First-principles data

Within r2SCAN, Pt3Se4 (P2/m, No. 10) is found to have a crystal density of 9.73 g/cm^3, an energy relative to competing phases of 184 meV/atom, an atomization energy per atom of 4.12 eV atom⁻¹ and a density of states at the Fermi level of 0.31 per eV per atom. Within r2SCAN, Sc2Y (R-3m, No. 166) is found to have a crystal density of 3.59 g/cm^3, an energy relative to competing phases of 60 meV/atom, an atomization energy per atom of 4.00 eV atom⁻¹ and a density of states at the Fermi level of 0.81 per eV per atom. Within r2SCAN, Zr8ON2 (C2/m, No. 12) is found to have a crystal density of 6.66 g/cm^3, an energy relative to competing phases of 10 meV/atom, an atomization energy per atom of 6.57 eV atom⁻¹ and a density of states at the Fermi level of 0.58 per eV per atom. Within r2SCAN, Zr3Ag4 (I4/mmm) is found to have a crystal density of 8.57 g/cm^3, an energy relative to competing phases of 9 meV/atom, an atomization energy per atom of 4.17 eV atom⁻¹ and a density of states at the Fermi level of 0.41 per eV per atom. Within r²SCAN+rVV10, AlIn3Sb4 (P-43m, No. 215) is found to have a crystal density of 5.37 g/cm^3, an energy relative to competing phases of 6 meV/atom and an atomization energy per atom of 3.06 eV atom⁻¹. Within r2SCAN, TiBa4O6 (R-3c, No. 167) is found to have a crystal density of 5.99 g/cm^3, an energy relative to competing phases of 69 meV/atom and an atomization energy per atom of 5.75 eV atom⁻¹. HfGeH (Cmcm) was studied in r2SCAN, where its crystal density equals 10.71 g/cm^3, its energy relative to competing phases equals 240 meV/atom and its density of states at the Fermi level equals 0.43 per eV per atom. Within r²SCAN+U, V2SrO5 (Pmmn, No. 59) is found to have a crystal density of 4.19 g/cm^3 and an energy relative to competing phases of -1 meV/atom. Pd4Fe3 (C2/m, No. 12) was studied in r2SCAN, where its crystal density equals 10.08 g/cm^3, its energy relative to competing phases equals 33 meV/atom, its atomization energy per atom equals 4.44 eV atom⁻¹ and its density of states at the Fermi level equals 0.52 per eV per atom. Within r2SCAN, Bi2Pb2Ba (R-3m, No. 166) is found to have a crystal density of 8.28 g/cm^3, an energy relative to competing phases of -23 meV/atom, an atomization energy per atom of 2.94 eV atom⁻¹ and a density of states at the Fermi level of 0.04 per eV per atom. Al3AgAs2Te2 (P-4m2, No. 115) was studied in r2SCAN, where its crystal density equals 4.64 g/cm^3, its energy relative to competing phases equals 34 meV/atom and its atomization energy per atom equals 3.49 eV atom⁻¹. SrAuGa (P213) was studied in r2SCAN, where its crystal density equals 7.50 g/cm^3, its energy relative to competing phases equals 25 meV/atom, its atomization energy per atom equals 3.39 eV atom⁻¹ and its density of states at the Fermi level equals 0.23 per eV per atom.